Pt₂CoGa (I4/mmm, tetragonal)
functional: DFT-r2SCAN
elastic shear modulus: 82 GPa
Young's modulus: 217 GPa

Cu₂Hg₂SnSe₅ (P1, triclinic)
functional: r2SCAN+rVV10
density: 6.71 g/cm³
energy above the convex hull of competing phases: 130 meV/atom
cohesive energy (E_coh): 2.85 eV per atom

SnCF8 (P-42m)
functional: r2SCAN+rVV10
ΔE_f: -2.30 eV per atom

Zn₃Sc₂N₄ (P4/mmm, tetragonal)
functional: DFT-r2SCAN
ΔE_f: -0.72 eV per atom